r²SCAN+rVV10 run on CaSe(100)/Ge(100) stack finished: shortest interfacial contact distance = 2.68 Å, interface dipole barrier = -1.58 eV
r²SCAN+rVV10 run on Pt(111)/Si(111) stack finished: shortest interfacial contact distance = 2.30 Å, interface dipole barrier = 0.857 eV
r²SCAN+rVV10 run on Au(111)/Xe(111) stack finished: shortest interfacial contact distance = 3.61 Å, interface dipole barrier = 0.586 eV
r²SCAN+rVV10 run on Fm-3m Rh(111) on P3221 SiO2(10-10) finished: shortest interfacial contact distance = 2.12 Å
r²SCAN+rVV10 run on TiSi2(001) [Cmcm]/PdS(110) stack finished: shortest interfacial contact distance = 2.14 Å, interface dipole barrier = -1.37 eV
r²SCAN+rVV10 run on Au(111)/Si2CN4(100) stack finished: shortest interfacial contact distance = 2.20 Å, interface dipole barrier = -0.386 eV
r²SCAN+rVV10 run on Co2FeAl(110)/MgAl2O4(110) stack finished: shortest interfacial contact distance = 1.88 Å, interface dipole barrier = 0.256 eV
r²SCAN+rVV10 run on SrTiO3(100)/Cu3VSe4(100) stack finished: shortest interfacial contact distance = 1.82 Å
r²SCAN+rVV10 run on Fm-3m Al(100) on P4/nmm LaOBr(001) finished: shortest interfacial contact distance = 3.46 Å, interface dipole barrier = 0.169 eV
r²SCAN+rVV10 run on B6P(0001)/SiC(111)A [F-43m] stack, coincidence cell 3 finished: shortest interfacial contact distance = 1.91 Å
r²SCAN+rVV10 run on In(101)/PbF2(111) stack, coincidence cell 3 finished: shortest interfacial contact distance = 2.41 Å, interface dipole barrier = 0.263 eV
r²SCAN+rVV10 run on Ru(0001)/ZnSb2O6(101) stack finished: shortest interfacial contact distance = 2.02 Å, interface dipole barrier = -0.891 eV
r²SCAN+rVV10 run on WSi2(110)/SiGe(110) stack, coincidence cell 2 finished: shortest interfacial contact distance = 2.40 Å, interface dipole barrier = -0.692 eV
r²SCAN+rVV10 run on Nb2Se(001)/NaCl(100) stack finished: shortest interfacial contact distance = 3.01 Å, interface dipole barrier = 0.407 eV
r²SCAN+rVV10 run on PtAl(100)/RuGe(100) stack finished: shortest interfacial contact distance = 2.48 Å, interface dipole barrier = -0.132 eV
r²SCAN+rVV10 run on VN(100)/cubic GaN(100) stack finished: shortest interfacial contact distance = 1.69 Å, interface dipole barrier = -3.57 eV